Calculated properties

Crystal; Space group; Case; Functional; Remark; Result
non-crystalline HfO2 layer over a non-crystalline InGa3Zn2O8 underlayer; -; "Zn atom (bonded to 4 O at 1.88 to 2.13 Å; 2.2 Å from the defect's centre; 4.3 Å into the amorphous InGa3Zn2O8 from the interface) at an O vacancy (charge +2; 2.5 Å into the amorphous InGa3Zn2O8 from the interface) in a stack"; PBEsol ΔSCF on HSE06 geometries; "atoms' shifts narrowly missed their lab check; one small model of the interface; includes a wider rearrangement of the stack"; "Zn 2p BE shift (reference: mean peak position inside the amorphous InGa3Zn2O8, defect absent) 0.94 eV; initial-state part of ΔE_B(Zn 2p) w.r.t. the mean E_B of interior sites in amorphous InGa3Zn2O8 with the defect absent 1.08 eV; final-state contribution to the Zn 2p core-level shift relative to the mean line inside defect-free amorphous InGa3Zn2O8 -0.14 eV"
fluorine-passivated Si0.5Ge0.5(100)-2×1 surface with a single F bonded to every dimer atom; -; "etch step (*Ge)(*Si)SiF2 + HF(g) → (*Ge)SiF3 + *SiH (HF breaking the Si-Si back bond; once the site has reacted with 1 F2), at the Si that starts bonded to F at 1.59, F at 1.59, Si at 2.34 and Ge at 2.38 Å, whose 2.34 Å bond breaks, 1.22 nm² cell"; r²SCAN+rVV10; "not checked against measurements; one random arrangement of the alloy"; "initial-state adsorption energy E_ad (negative for binding) -0.53 eV; reaction energy from separated reactants to product -1.31 eV"
Ru(cyclo[CCHCHCHCH]) adsorbed on Ru(0001) precovered with 3.9 O per nm²; -; 1.02 nm² of surface per periodic cell; rev-vdW-DF2; -; "Bader charge on the adsorbate (net) -0.27 e; adsorption-induced work function change -0.80 eV; highest-frequency harmonic mode of the adsorbate 3100 cm^-1"
otherwise H-terminated Si(111); -; reaction Si2H6(g) → SiH3* + SiH3* (dissociative adsorption) at two neighbouring top atoms (bare Si and bare Si), cell cross-section 1.15 nm² parallel to the surface; rev-vdW-DF2//r²SCAN+rVV10; not checked against measurements; "pre-reaction adsorption energy, negative when bound -0.36 eV; reaction energy relative to the separated reactants -2.82 eV"
the reaction Rh(cod)(Cp)* → Rh(cyclo[CH2CH2CHCHCH2CHCHCH])(Cp)* + H* on Rh(111) precovered with 10.2 H per nm²; -; 1.57 nm² cell, cod: 1,5-cyclooctadiene; rev-vdW-DF2; this method missed its lab check on clean surfaces' barriers; "activation energy from the adsorbed reactant 0.79 eV; change in transition-state energy from the clean surface, with both energies relative to the gas 0.14 eV"
(111) slab in vacuum with 5 cation layers cleaved from bulk cubic HfO2 (space group P-43m); -; NH groups replacing surface oxygen one for one, 2 per 44 Å² on each face; r²SCAN+rVV10; "not checked against measurements; the film left that phase as it relaxed, and what it became depends on the search; sensitive to the arrangement of H"; "(d_1,2 − d_bulk)/d_bulk for cation planes numbered from the face with higher E_vac -0.2 %; (d_2,3 − d_bulk)/d_bulk for cation planes numbered from the face with higher E_vac 1.9 %; (d_3,4 − d_bulk)/d_bulk for cation planes numbered from the face with higher E_vac 1.6 %; (d_4,5 − d_bulk)/d_bulk for cation planes numbered from the face with higher E_vac 1.5 %"
step in which adsorbed CH3CC(O)CCHCHC and adsorbed O react to give adsorbed CH2CC(O)CCHCHC and adsorbed OH on Ir(111); -; -; r²SCAN+rVV10//rev-vdW-DF2; the same calculation in rev-vdW-DF2 missed its lab check; ΔE‡ from the separately adsorbed reactants 1.36 eV
β-Si3N4(0001) with 6.0 F and 6.0 NH per nm²; -; recoil ejection of N from the surface, 1.50 nm² slab at 0 K, N launched along the outward normal from 1.13 Å below the top atom, 3 bonds to substrate Si; r2SCAN meta-GGA; on a coarse k-mesh that may miss the band edges; calculated pre-recoil slab bandgap 4.95 eV
CH2CCCCH2/ScSi(010) (Sc/Si-terminated, axis convention c < a < b); -; -; rev-vdW-DF2; -; "change in zero-point energy upon adsorption 0.02 eV; Bader charge on the adsorbate (net) -2.36 e; ΔΦ_ads at an area of 1.16 nm² per adsorbate 0.61 eV; highest-frequency harmonic mode of the adsorbate 3049 cm^-1"
alpha-quartz silica; -; Cu-for-Si substitution, charge +1, spin 2, about C2 symmetry, nucleus: O with 2 Si at 1.59 to 1.63 Å, 4.22 Å from the atom with the most spin, mean of 2 alike; r²SCAN on HSE06 geometries; a lower, rearranged state exists; "¹⁷O nuclear quadrupole coupling e²Qq/h -4.59 MHz; local spin population from Voronoi analysis 0.063 electrons"
dissociation step Mo(NH)F3(ad) → MoF3(ad) + NH(ad) on β-Mo2N(001) with mixed Mo/N termination; -; -; RPBE//rev-vdW-DF2; this method puts whole depositions too far uphill; reaction energy at infinite separation of the adsorbed species 0.59 eV
gas-phase ion-pair formation e⁻ + GeMe3(OtBu) → GeMe2(OtBu)⁺ + CH3⁻ + e⁻; -; -; PBE0-D3(BJ)//ωB97X-D3(BJ); not checked against measurements; E_th (thermochemical, 0 K) 9.45 eV
H atom transfer from adsorbed CH2OH to the Al-terminated θ-CuAl2(001) surface, leaving CHOH*; -; -; RPBE//rev-vdW-DF2; not checked against measurements; reaction energy at infinite separation of the adsorbed species 0.13 eV
amorphous Al2O3 with 7.2 OH per nm²; -; "surface O atom (bonded to H and 2 Al, and to Hf of the adsorbate; donating an H bond to O; 1.3 Å below the adsorbate-free surface's top heavy atom) beside intact adsorbed HfBr4, coverage 0.90 per nm²"; r²SCAN+rVV10; "one small patch, and a learned potential made the glass; the surface is metastable, as it has a lower form; a bond of the surface opens"; "bond length d(O-H) 1.00 Å; minimum O–Al bond length 1.88 Å; maximum bond distance r_max(O–Al) 1.92 Å; length of the O-Hf bond to the adsorbed species 2.38 Å; d(H···O) of the donated H-bond 1.76 Å"
V_O defect in amorphous In-Ga oxide, In/Ga = 1/2; -; number of atoms: 180, sample index: 1, Fermi level: CBM, reference: ½O2; DD-PBE0; "a learned potential made the glass; not checked against measurements; a lower path may be missing"; ΔE_f(min) + ΔE_m(long-range) for charge state +2 4.44 eV
cluster of 5 aluminum atoms on a (0001)-oriented 4H-SiC substrate passivated with one H per uppermost Si atom; -; most stable cluster geometry obtained, surface reaction not included; DFT (PBEsol); "the same calculation in r2SCAN+rVV10 missed its lab check; a larger cell may hold a lower, longer shape; rests on an intact structure that is metastable against reacting with the surface"; "E_b/n relative to isolated adatoms (positive = attractive) 1.49 eV; binding energy of one atom to the rest of the adsorbed cluster, relative to an isolated adatom (positive if bound) 2.04 eV; formation energy per atom relative to the bulk metal 1.75 eV; E_bind per atom, free-atom reference (positive = stable) 2.05 eV; binding energy relative to separate adsorbed clusters of 3 and 2 atoms (positive if bound) 3.24 eV"
GaF3(01-12) surface with one added formula unit of GaF3; -; reaction GaCl* + F* + SiCl4(g) → GaCl2* + SiFCl3(g) at the added Ga atom (originally bonded to 6 F), simulation cell with a 2.01 nm² cross-section parallel to the surface; ωB97M-V//r²SCAN+rVV10; not checked against measurements; ΔE_rxn for the ligand-uptake step -0.68 eV
OH-functionalized amorphous Ta2O5 at 4.7 OH/nm²; -; etch step *Ta + *OH + HF(g) → *Ta-F + H2O(g) (HF turning OH into H2O), at a site with one Ta that starts bonded to O at 1.88, O at 1.93, O at 1.98, O at 2.01, O at 2.02 and O at 2.14 Å, 1.27 nm² cell; r²SCAN+rVV10; "not checked against measurements; a higher saddle may lie on the way; one patch of a glass that a learned potential made; the saddle covers only a later part of the step; the saddle covers only part of the step; the surface is metastable, as it has a lower form"; reverse barrier from the adsorbed products 0.35 eV
clean Co(0001) surface; -; "reaction [C5H14NSi]* + HfCl4 → Cl* + [C5H14NSi]HfCl3* at a full inhibitor layer of (dimethylamino)trimethylsilane (bound by SiMe3(NMe2) → SiC5H14N* + ½ H2; 2.0 per nm²), at a gas pressure of 10 Pa, in a 1.47 nm² simulation cell"; transition-state theory on r²SCAN+rVV10; "not checked against measurements; from a constrained structure, not a true saddle; the rate leaves out the wait in a deeper state, so may be far too fast; the top may be a constrained point on the way into the layer; with estimated vibrations"; "Arrhenius activation energy at 250 °C, relative to the adsorbed state 0.11 eV; log10 of the frequency factor for reaction of the adsorbed molecule in s⁻¹ at 250 °C 12.4; log10(k/s⁻¹) from the adsorbed state at 250 °C 11.3; log10(k_−1/s⁻¹) for the reverse step at 250 °C -2.3; lg of the reactive collision probability at the surface at 250 °C -0.4"
gas-phase dissociative ionization e⁻ + MoCl3(PMe3) → MoCl3⁺ + PMe3 + 2 e⁻; -; -; ωB97M-V//ωB97X-D3(BJ); "not checked against measurements; a ground state's spin is unsure"; E_th (thermochemical, 0 K) 10.55 eV
hydrogen interstitial (H_i) in amorphous In-Ga oxide with In:Ga = 3:1; -; Fermi level at the conduction band edge, relative to ½H2; DD-PBE0; "a learned potential made the glass; not checked against measurements; some of its traps are shallow in r2SCAN, and may ionise in a larger cell"; "standard deviation of the formation energy over sites, charge state -1 0.49 eV; SD over sites of the formation energy E_f in the -1 charge state (non-hydride configurations excluded at -1) 0.34 eV"
gaseous RhO3; -; name: rhodium trioxide; PBE0-D3(BJ)//ωB97X-D3(BJ); -; E_elec(S = 3/2) − E_elec(S = 1/2) 0.45 eV
gas-phase dissociative electron attachment e⁻ + CNMe → CN + CH3⁻; -; parent molecule: methyl isocyanide; PBE0-D3(BJ)//ωB97X-D3(BJ); not checked against measurements; E_th (thermochemical, 0 K) 4.44 eV
CuInPt2; P4/mmm; relaxed using the r2SCAN functional; LAK; -; "resistivity–mean free path product for transport along a, constant-λ approximation 17.7 ×10⁻¹⁶ Ω m²; ρ₀λ product along c (constant mean free path approximation) 11.2 ×10⁻¹⁶ Ω m²; ρ×λ figure of merit (constant mean free path, from the isotropic average of the conductivity tensor) 14.8 ×10⁻¹⁶ Ω m²"
an adlayer of atomic F on N/Ti-terminated TiN(100); -; 1.07 nm² cell; rev-vdW-DF2; -; "Φ(θ = 7.5 nm⁻²) 6.59 eV; average Bader charge per adsorbate at a coverage of 7.5 nm⁻² -0.58 e; Φ(θ = 9.3 nm⁻²) 7.04 eV; average Bader charge per adsorbate at a coverage of 9.3 nm⁻² -0.56 e; Φ(θ = 11.2 nm⁻²) 7.45 eV; average Bader charge per adsorbate at a coverage of 11.2 nm⁻² -0.54 e"
ordered Ga0.125Al0.875N; Cm; In-for-Al substitution, ordered-alloy cell, site 2a, N coordination number 4, mean interatomic distance to these N atoms 1.90 Å; r²SCAN with HSE06 band edges; -; only stable charge state 0.00 e
a-In–Ga–Zn–O with cation ratio In:Ga:Zn = 4:2:3; -; "O atom (bonded to 2 In and 2 Ga; 3.68 Å from the defect) at interstitial H (charge +1; as a hydroxyl; nearest metals Zn at 2.3 Å, In at 2.4 Å, Ga at 2.5 Å, Zn at 2.7 Å and In at 3.0 Å)"; LAK on r²SCAN geometries; "such values missed their lab check; a learned potential made the glass; includes a lasting rearrangement of the glass"; ¹⁷O quadrupolar coupling constant C_Q 3.33 MHz
Mn in place of Sc at the Σ = 3 (112) symmetric tilt grain boundary (tilt axis [1-10]) in L1_2 Al3Sc; -; 1 solute atom per 1.64 nm²; DFT (PBEsol); "not checked against measurements; the cut leaves faces that lie above the crystal's plain ones"; Rice-Wang embrittlement energy per solute atom, signed negative for embrittlers and positive for cohesion enhancers, solute at its lowest-energy site on either fracture surface -0.22 eV
a-InGaZnO4 model prepared by cooling at 270 K/ps; -; "O atom (bonded to 1 Ga and 2 Zn; 3.31 Å from the defect) at an O vacancy (charge +2; the missing O was bonded to 1 Ga and 2 Zn; nearest metals Ga at 2.0 Å, Ga at 3.0 Å, Zn at 3.0 Å, Zn at 3.0 Å and Ga at 3.1 Å)"; r2SCAN meta-GGA; "not checked against measurements; a learned potential made the glass; includes a lasting rearrangement of the glass; without the cell's charged background, about 0.2 eV higher per unit of positive charge; with the core hole its sign may differ"; "initial-state O 1s core-level shift (CLS) from the mean O binding energy in the defect-free film 0.01 eV; initial-state oxygen 1s core-electron binding energy minus that of the same atom without the defect 0.25 eV"
D022 vanadium trialuminide; I4/mmm; -; rev-vdW-DF2; -; "ω_max (no LO–TO splitting) 421 cm^-1; ZPE 0.050 eV/atom; S_vib at 298 K per mole of formula units 85.4 J/(mol K)"
dissociation of adsorbed Mo(OH)Cl4 into adsorbed MoCl4 and OH on Si-terminated hexagonal MoSi2(10-11); -; -; rev-vdW-DF2; "this method missed its lab check; the surface itself rearranges"; activation energy from the adsorbed reactant 0.73 eV
a-TiO2 with an OH site density of 4.1 sites/nm²; -; "reaction Ru(tmm)(CO)3 → Ru(tmm)(CO)2* + CO (Ru(tmm)(CO)3 = tricarbonyl(trimethylenemethane)ruthenium) at a full inhibitor layer of (dimethylamino)trimethylsilane (bound by SiMe3(NMe2) + H* → SiC3H9* + C2H7N; 3.4 per nm²), less one molecule per cell,, at a gas pressure of 10 Pa, in a 1.46 nm² simulation cell"; transition-state theory on rev-vdW-DF2//r²SCAN+rVV10; "not checked against measurements; one patch of a glass that a learned potential made; with estimated vibrations"; "common logarithm of the net per-site reaction rate in s⁻¹ at 150 °C, competition from other reactions ignored -16.5; common logarithm of the net per-site reaction rate in s⁻¹ at 250 °C, competition from other reactions ignored -13.5; common logarithm of the net per-site reaction rate in s⁻¹ at 350 °C, competition from other reactions ignored -11.5"